Computed values

Y2NbVSe8 in I-4 / TM / volume per atom: 25.3 Å³ per atom